thallium gallium sulfide TlGaS2, 2D form, -1% biaxial strain in its plane
functional: HSE06@PBE
remark: doubtful
ionization energy: 7.0 eV